Within HSE06 on r2SCAN geometries, an O atom (bonded to 2 In and 2 Zn; 2.68 Å from the defect) at an O vacancy holding one H (charge +1; as H on metal; the missing O was bonded to 3 In and 1 Ga; nearest metals Ga at 1.9 Å, In at 2.3 Å, In at 2.4 Å, In at 2.5 Å and In at 3.0 Å) in a-InGaZnO$_4$ at a low density of 5.53 g/cm³ (remark: such values missed their lab check; a learned potential made the glass) is found to have a ¹⁷O C_Q of -1.62 MHz.